With r²SCAN, we obtain for the Tc₃Rh/a-ZrO₂ interface (remark: a learned potential made the glass) a work function Φ of the detached electrode of 4.37 eV and an unrelaxed work of adhesion of 2.37 J/m^2.
With r²SCAN, we obtain for the Y₃Au/a-ZrO₂ interface (remark: a learned potential made the glass) a work function Φ of the detached electrode of 3.13 eV.
Calculations on MoPd on amorphous ZrO2 with r²SCAN (remark: a learned potential made the glass) yield a work function Φ of the detached electrode of 4.39 eV and an unrelaxed work of adhesion of 1.51 J/m^2.
With r²SCAN, we obtain for the Ta₃Ca/a-HfO₂ interface (remark: a learned potential made the glass) a work function Φ of the detached electrode of 2.78 eV and an unrelaxed work of adhesion of 2.71 J/m^2.
Calculations on the HfRh/a-Al₂O₃ interface with r²SCAN (remark: a learned potential made the glass) yield a work function Φ of the detached electrode of 3.63 eV and an unrelaxed work of adhesion of 2.98 J/m^2.
Calculations on the Mo/a-HfSiO₄ interface with r²SCAN (remark: a learned potential made the glass) yield a work function Φ of the detached electrode of 3.94 eV and an unrelaxed work of adhesion of 1.59 J/m^2.
Calculations on MgTa on amorphous Al2O3 with r²SCAN (remark: a learned potential made the glass) yield a work function Φ of the detached electrode of 3.38 eV and an unrelaxed work of adhesion of 1.75 J/m^2.
Calculations on GaLa on amorphous ZrO2 with r²SCAN (remark: a learned potential made the glass) yield a work function Φ of the detached electrode of 2.74 eV and an unrelaxed work of adhesion of 3.34 J/m^2.
With r²SCAN, we obtain for HfRu on amorphous HfO2 (remark: a learned potential made the glass) a work function Φ of the detached electrode of 3.65 eV and an unrelaxed work of adhesion of 3.40 J/m^2.
Calculations on the Fe/a-HfO₂ interface with r²SCAN (remark: a learned potential made the glass) yield a work function Φ of the detached electrode of 4.03 eV and an unrelaxed work of adhesion of 2.40 J/m^2.
With r²SCAN, we obtain for Nb on amorphous HfO2 (remark: a learned potential made the glass) a work function Φ of the detached electrode of 3.81 eV and an unrelaxed work of adhesion of 3.10 J/m^2.
With r²SCAN, we obtain for the NbPt/a-HfSiO₄ interface (remark: a learned potential made the glass) a work function Φ of the detached electrode of 4.08 eV and an unrelaxed work of adhesion of 1.70 J/m^2.